[r2SCAN+rVV10] ClF3(ads) on clean Ru(0001), coverage 0.99 per nm², reacted: split into Cl (on Ru) and 3 × F (on Ru), 3 Cl-F bonds opened: shortest Cl-Ru bond length between adsorbate and surface = 2.45 Å, shortest F-Ru bond length between adsorbate and surface = 2.22 Å
[r2SCAN+rVV10] Me3SiCl on pristine RuAl(110), coverage 1.00 per nm², intact (remark: at best metastable, as a reacted form is lower in r2SCAN+rVV10): shortest Cl-Ru bond length between adsorbate and surface = 2.57 Å, maximum change in Si–Cl bond length upon adsorption = 0.044 Å, maximum change in C–H bond length upon adsorption = 0.020 Å
[rev-vdW-DF2] TiCl4 adsorbed on bare RuO2(110), coverage 0.85 per nm², intact (remark: at best metastable, as a reacted form is lower in r2SCAN+rVV10): shortest Cl-Ru bond length between adsorbate and surface = 2.52 Å